Computed values

* Pt5AuZn4 [P4/mmm]: r2SCAN principal EFG component Vzz at the Au site -2.02 ×10²¹ V/m², EFG asymmetry parameter η at the Au site 0.00, Au quadrupolar coupling constant CQ (absolute value) 26.8 MHz, highest NQR transition frequency for Au 13.4 MHz
* IrPdZnAl [P4mm]: r2SCAN principal EFG component Vzz at the Ir site 3.06 ×10²¹ V/m², EFG asymmetry parameter η at the Ir site 0.00, Ir quadrupolar coupling constant CQ (absolute value) 60.4 MHz, highest NQR transition frequency for Ir 30.2 MHz